First-principles data

Calculations on α-AlNaO2 in R-3m (+1% uniaxial strain parallel to [1-100]) with r2SCAN yield a strain energy of 0.924 meV per atom and a σ_uniaxial (tensile > 0) of 3.129 GPa.